Crystal & Symmetry & Theory & Direction-averaged hole mass m_h (harmonic mean) [m0] \\
\hline
tetragonal CdSiN₂ & #122 & PBEsol+D3(BJ) & 0.995 \\